- Y<sub>3</sub>Sc<sub>2</sub>SiTe<sub>5</sub> (C2/m): N12 DOS near E<sub>F</sub> (about ±0.4 eV) 0.319 states/eV per atom
- Ni<sub>4</sub>AgSe<sub>8</sub> (F-43m): HISS DOS near E<sub>F</sub> (about ±0.4 eV) 0.381 states/eV per atom
- Ga2Al4N3As3 (Cm), +1% uniaxial strain along [010]: mBEEF DOS near E<sub>F</sub> (about ±0.4 eV) 0.064 states/eV per atom
- CaAg<sub>2</sub>Se<sub>4</sub> (I4<sub>1</sub>/a): DFT (PBEsol) DOS near E<sub>F</sub> (about ±0.4 eV) 0.307 states/eV per atom
- Fe2CoMn3 (P2/m), -1.5% biaxial strain in the (010) plane, other dimensions held: optB86b-vdW DOS near E<sub>F</sub> (about ±0.4 eV) 1.285 states/eV per atom, maximum atom-resolved spin moment 1.026 μB
- La4FeCuCo2Ge8 (Cm), -4.5% biaxial strain in the (001) plane: r2SCAN+SOC DOS near E<sub>F</sub> (about ±0.4 eV) 0.484 states/eV per atom
- ordered In<sub>0.625</sub>Ga<sub>0.375</sub>Sb (C2/m): DFT-LDA DOS near E<sub>F</sub> (about ±0.4 eV) 0.586 states/eV per atom
- SrCaIr3Rh (R-3m): SG4 DOS near E<sub>F</sub> (about ±0.4 eV) 0.992 states/eV per atom